Computed values

When a two-dimensional structure of Pb2Sn2S3O is calculated with PET-MAD-S 1.6 (machine-learned potential) (remark: doubtful: the cell and its end members may not have kept one structure), the E_mix (reference: PbSnO2 and PbSnS2 sheets of the same type) is 86.81 meV atom⁻¹. We ran PBEsol on a two-dimensional structure of Pb2Sn2SO3 (remark: doubtful: it includes the strain energy of another functional's geometry) and found that its E_mix (reference: PbSnO2 and PbSnS2 sheets of the same type) is 136.4 meV atom⁻¹.